Simulation summary

[SevenNet-0 (machine-learned potential)] FeCo2Pt5 (Cmmm): energy of formation = -0.06 eV per atom
[rVV10] Nb2MoVS8 (Pmm2): energy of formation = -1.06 eV per atom
[r²SCAN] ordered Rb0.5K0.5BaSb (P-6m2): energy of formation = -1.01 eV per atom
[r²SCAN] HfSeH2 (R3m): energy of formation = -0.87 eV per atom
[BEEF-vdW] Rb3NbO4 (I-42m): energy of formation = -2.25 eV per atom
[HSE] NiSnBiSb (Pm) (remark: doubtful: it includes the strain energy of another functional's geometry): energy of formation = 0.18 eV per atom
[RPA@r2SCAN] In2B3N5 (I-4m2): energy of formation = -0.21 eV per atom
[BEEF-vdW] CIF3 (Cmc2_1): energy of formation = -1.30 eV per atom
[r²SCAN] YHfPt6 (P4/mmm): energy of formation = -1.12 eV per atom
[SevenNet-0+D3(BJ) (machine-learned potential)] BiHBrI (P3m1): energy of formation = -0.45 eV per atom
[r2SCAN+D3(BJ)] InGaTe2 (P3m1): energy of formation = -0.41 eV per atom
[r²SCAN] PdCo4 (I4/m) (remark: doubtful: it includes the strain energy of another functional's geometry): energy of formation = 0.05 eV per atom
[MS1] WTi2SiC4 (P3m1) (remark: doubtful: it includes the strain energy of another functional's geometry): energy of formation = 0.11 eV per atom
[SOGGA] Hf2MoSe6 (C2/m) (remark: doubtful: it includes the strain energy of another functional's geometry): energy of formation = -0.92 eV per atom
[LDA] AgPt (P4/mmm) (remark: doubtful: it includes the strain energy of another functional's geometry): energy of formation = 0.08 eV per atom
[r2SCAN+D3(BJ)] PbH4 (I-43m): energy of formation = 0.48 eV per atom